Calculated properties

Ti2PS2 [R-3m], sheet, 1-layer
functional: r2SCAN+D3(BJ)
heat of formation: -1.39 eV atom⁻¹

Hf2CS [R3m]
functional: DFT-r2SCAN
heat of formation: -1.51 eV atom⁻¹

Sc2NO [C2/c]
functional: BEEF-vdW
remark: doubtful: it includes the strain energy of another functional's geometry
heat of formation: -2.52 eV atom⁻¹

Sc3SiSe [P21/m]
functional: optB86b-vdW
remark: doubtful: it includes the strain energy of another functional's geometry
heat of formation: -0.99 eV atom⁻¹

Ti3Ni3Ge2Si [P-62m]
functional: DFT-HSE06
remark: doubtful: it includes the strain energy of another functional's geometry
heat of formation: -0.74 eV atom⁻¹

Ca2MgPd2 [Immm]
functional: DFT-PBEsol
heat of formation: -0.63 eV atom⁻¹

MgRuNiGa [F-43m]
functional: DFT-HSE06
remark: doubtful: it includes the strain energy of another functional's geometry
heat of formation: -0.35 eV atom⁻¹

Hf6VSb2 [P-62m]
functional: DFT-r2SCAN
heat of formation: -0.37 eV atom⁻¹

LaZnSi [I41md]
functional: PET-MAD-S 1.6 (machine-learned potential)
heat of formation: -0.72 eV atom⁻¹

GeGa2Te4 [I-4]
functional: DFT-HSE06
heat of formation: -0.23 eV atom⁻¹

La2RhPt3Si4 [P-4m2]
functional: PET-OMAD-S (machine-learned potential)
heat of formation: -1.15 eV atom⁻¹

Fe3Pt2Ni [C2/m]
functional: GAM
remark: doubtful: it includes the strain energy of another functional's geometry
heat of formation: -0.10 eV atom⁻¹

Y8IrZn2 [C2/m]
functional: PET-MAD-S 1.6 (machine-learned potential)
heat of formation: -0.34 eV atom⁻¹

TiMo2NbTe4Se4 [Pm]
functional: PET-OMat-S (machine-learned potential)
remark: doubtful: it includes the strain energy of another functional's geometry
heat of formation: -0.57 eV atom⁻¹

Rb2KCu3As2 [R-3m]
functional: DFT-HSE06
heat of formation: -0.38 eV atom⁻¹

ordered Ba2Zn0.25Hg0.75As0.5P1.5 [P1]
functional: DFT-PBEsol
heat of formation: -0.88 eV atom⁻¹

Y2PtIn [P4/mmm]
functional: DFT-PBEsol
heat of formation: -0.86 eV atom⁻¹

Zn2NI [Pnma]
functional: DFT-r2SCAN
heat of formation: -0.40 eV atom⁻¹

Ba6PdAg5 [Cmmm]
functional: N12
remark: doubtful: it includes the strain energy of another functional's geometry
heat of formation: -0.16 eV atom⁻¹

tin arsenide [R3m]
functional: rVV10
heat of formation: -0.03 eV atom⁻¹

V4Al3 [I4/mmm]
functional: SevenNet-l3i5 (machine-learned potential)
heat of formation: -0.17 eV atom⁻¹

Ru2Co5Ni3 [P3m1]
functional: DFT-HSE06
remark: doubtful
heat of formation: 0.02 eV atom⁻¹

La4Sc [I4/mmm]
functional: DFT-PBEsol
heat of formation: 0.03 eV atom⁻¹

aluminum monoxycarbide [I-42d]
functional: GAM
heat of formation: -0.54 eV atom⁻¹

Sc5ZrAu4 [P4/mmm]
functional: PET-OMat-S (machine-learned potential)
heat of formation: -0.66 eV atom⁻¹

Sr2CaGa2Ge2 [Immm]
functional: DFT-HSE06
remark: doubtful: it includes the strain energy of another functional's geometry
heat of formation: -0.60 eV atom⁻¹

RbHgF2Br [P21/m]
functional: PET-MAD-S 1.6 (machine-learned potential)
heat of formation: -1.87 eV atom⁻¹

Pb2SO5 [C2/m]
functional: DFT-PBEsol
heat of formation: -1.45 eV atom⁻¹
lab value: formation enthalpy -1182 kJ/mol (lanarkite, 298 K)

TaAlCo4 [F-43m]
functional: DFT-HSE06
remark: doubtful: it includes the strain energy of another functional's geometry
heat of formation: 0.25 eV atom⁻¹

Cu4Al [P-3m1]
functional: DFT-PBEsol
heat of formation: -0.02 eV atom⁻¹

Ba3Sr3Ir3Al2Ga [Cm]
functional: DFT-r2SCAN
heat of formation: -0.48 eV atom⁻¹

K3Sb2 [C2/c]
functional: DFT-r2SCAN
heat of formation: -0.55 eV atom⁻¹